DFT results

When an O atom (bonded to 1 Ga and 2 Zn; 2.62 Å from the defect) at an O vacancy (charge +2; the missing O was bonded to 2 In and 2 Zn; nearest metals Zn at 1.9 Å, Zn at 2.3 Å, In at 2.3 Å, In at 3.0 Å and Zn at 3.3 Å) in low-density a-InGaZnO4 (ρ = 4.75 g/cm³) is calculated with r²SCAN (remark: not checked against measurements; a learned potential made the glass; the structure isn't a minimum in HSE06; includes a lasting rearrangement of the glass; without the cell's charged background, about 0.2 eV higher per unit of positive charge; with the core hole its sign may differ), the initial-state ΔBE(O 1s) vs. the O mean in the defect-free film is -0.03 eV and the initial-state chemical shift of the O 1s XPS binding energy from the same atom's defect-free value is 0.36 eV.